{"formula": "tetragonal Ba1 Pt1 Ti1", "sg": "P4/nmm", "case": "Ag_Pt, 1 out of 8", "xc": "DFT-r2SCAN", "substitution energy E_sub [eV]": 2.6}
{"formula": "NiAs-type scandium monotelluride", "case": "Ti_Sc, 1 out of 18", "xc": "PET-OMat-S (machine-learned potential)", "substitution energy E_sub [eV]": 1.3}
{"formula": "chalcopyrite copper indium disulfide", "sg": "I-42d", "case": "Ag_In, 1 out of 8", "xc": "r²SCAN+rVV10", "substitution energy E_sub [eV]": 1.8}
{"formula": "rhombohedral Cu2 O4 Zn1", "sg": "R3m", "case": "Al_Zn (6-fold site), 1 out of 4", "xc": "DFT-PBEsol", "substitution energy E_sub [eV]": -5.1}
{"formula": "tetragonal S4 V5", "sg": "I4/m", "case": "Pd_V (7-fold site), 1 out of 15", "xc": "DFT-PBEsol", "substitution energy E_sub [eV]": 1.8}
{"formula": "rhombohedral B13 C2", "sg": "R-3m", "case": "Ga_B (next to 5 B and 1 C), 1 out of 52", "xc": "DFT-PBEsol", "substitution energy E_sub [eV]": 2.4}
{"formula": "germanium monophosphide", "case": "Se_P in a sheet, 1 out of 24", "xc": "N12", "remark": "doubtful: it includes the strain energy of another functional's geometry", "substitution energy E_sub [eV]": 0.6}
{"formula": "rhombohedral BFO", "sg": "R3c", "case": "Zn_Bi, 1 out of 6", "xc": "DFT-PBEsol", "remark": "doubtful: the cell isn't fully relaxed", "substitution energy E_sub [eV]": 0.7}